First-principles data

According to rev-vdW-DF2, an adsorbate layer of Al(CH3) on NiAl(100) with Al termination (A = 1.0 nm²) (remark: not checked against measurements) has an average formation energy per adsorbate at a coverage of 1.0 nm⁻², relative to bulk Al and gas-phase CH4 and H2 of -0.55 eV, an average formation energy per adsorbate at a coverage of 2.0 nm⁻², relative to bulk Al and gas-phase CH4 and H2 of -0.50 eV, an average formation energy per adsorbate at a coverage of 4.0 nm⁻², relative to bulk Al and gas-phase CH4 and H2 of -0.42 eV, an average formation energy per adsorbate at a coverage of 6.0 nm⁻², relative to bulk Al and gas-phase CH4 and H2 of -0.32 eV, an average formation energy per adsorbate at a coverage of 7.0 nm⁻², relative to bulk Al and gas-phase CH4 and H2 of -0.24 eV and an average formation energy per adsorbate at a coverage of 8.0 nm⁻², relative to bulk Al and gas-phase CH4 and H2 of -0.14 eV.